Computed values

AK13 run on SrMnF5 (space group #15) (remark: not the ground state) finished: computed widest gap in the density of states around EF = 1.647 eV, computed HOMO-LUMO energy gap ΔEHL = 0.629 eV
DFT-PBEsol run on W7Mo5 (space group Cmmm), neutral W-on-Mo antisite (site 2 of 3), 24-atom cell, Mo-rich finished: defect formation energy = 0.01 eV
DFT-r2SCAN run on SrAg2GaS4 (space group #121), (100)-oriented surface, d_slab = 13.5 Å (remark: doubtful: the cells may differ in a second way, such as a distortion that only some of them made, so their differences needn't come from the stated change) finished: surface formation energy = 0.46 J m-2
DFT-r2SCAN run on CsClF6 (space group R-3m), (11-20) surface, 8.6 Å film finished: electron affinity (EA) = 4.90 eV
DFT (LDA) run on Ca3Ga4Si2 (space group #12), (001)-oriented surface, d_slab = 16.5 Å finished: average DOS within approximately ±0.2 eV of the Fermi level = 0.288 states/eV per atom
OFR2 run on Pd5Se (space group #12), (100)-oriented surface, d_slab = 7.7 Å finished: WF = 4.80 eV
mBEEF run on ordered Li2MnBr3.5Cl0.5 (space group #44), mid pair (remark: doubtful: it includes the strain energy of another functional's geometry) finished: binding energy Eb of the defect pair (negative for attraction) = -0.015 eV
PET-OMat-S (machine-learned potential) run on Fe3Ni4Pd (space group #65) finished: bulk modulus B = 160 GPa
EAM (force field) run on WPt2Cu (space group #123) finished: bulk modulus B = 188 GPa
MVS run on Bi3Sb2Te2 (space group C2/m), (100) surface, 14.4 Å film finished: WF = 3.90 eV
HSE12s run on Tl6SePo2 (space group #12), (100)-oriented surface, d_slab = 8.9 Å (remark: doubtful: this k-mesh is coarse for a metal) finished: WF = 4.14 eV
DFT-HSE06 run on La2Pd3InSn4 (space group #115), neutral point defect Va_Pd (5-fold site), 30-site supercell finished: average DOS within approximately ±0.4 eV of the Fermi level = 0.362 states/eV per atom
r2SCAN+rVV10 run on rock-salt ZrN (space group Fm-3m), Pd substituting for Zr, 1 in 16 (remark: doubtful) finished: substitutional energy = 4.70 eV
DFT-PBEsol run on Sr2CaSnTe4 (space group #10), neutral point defect Va_Sr (site 1 of 2), 32-site supercell, all Δμ = 0 relative to the elemental phases finished: defect formation energy = 4.57 eV
DFT-r2SCAN run on Ti4AlN3 (space group #194), point defect Au_Al, with 16.7% gold finished: cell parameter a = 2.989 Å, c-axis lattice parameter = 23.44 Å, average distance from the dopant site to its 12 nearest neighbors = 2.926 Å, lattice volume change on a per-atom basis = 0.385 %
r2SCAN+rVV10 run on Sc3RhNi2 (space group P4/mmm) finished: computed E_gap = 0.00 eV